DFT results

Crystal  Case  Theory  Remark  Result
Ge (Fd-3m) with As on 3.12% of the Ge sites (1.4×10²¹ cm⁻³)  periodic array of neutral dopants, at the undoped r2SCAN lattice, no spin-orbit coupling, conduction band edge taken at L  LAK on r²SCAN geometries  not checked against measurements; the Fermi level is uncertain; the sampled k-points may miss some valleys  Fermi level position above the CBM 0.468 eV
As-site-doped InAs (F-43m) with 5.6×10²⁰ Se atoms per cm³ (3.12% of that sublattice)  periodic array of neutral dopants, at the undoped r2SCAN+rVV10 lattice, no spin-orbit coupling  LAK on r²SCAN geometries  not checked against measurements  E_F relative to the CB edge (undoped host, rigid bands, equal number of added electrons) 1.183 eV; N(E_F) of the undoped host with rigid bands filled to the same electron concentration 3.2e+21 per eV per cm³
C2/m β-Ga2O3 with 2.5% Ge substitution on the Ga sublattice (9.5×10²⁰ dopants/cm³)  periodic array of neutral dopants, site beside 4 O, at the undoped r2SCAN lattice, site symmetry m, no spin-orbit coupling  HSE06 on r²SCAN geometries  not checked against measurements; another form is close in energy, and other methods may prefer it  ε_F − ε_c for the undoped host with a jellium background at matched electron concentration 1.071 eV
3C-SiC:Bi (F-43m, [Bi] = 1.8×10²¹ cm⁻³, 3.7% of Si sites)  periodic array of neutral dopants, at the undoped r2SCAN lattice, no spin-orbit coupling  LAK on r²SCAN geometries  not checked against measurements  E_F relative to the CB edge (undoped host, rigid bands, equal number of added electrons) 0.694 eV; N(E_F) of the undoped host with rigid bands filled to the same electron concentration 4.4e+21 per eV per cm³